Sm3ZnC in #221 by DFT-r2SCAN (remark: 4f moments left out) -> net moment 0.11 μB/atom
Zr7Zn in #42 by DFT-PBEsol -> net moment 0.00 μB/atom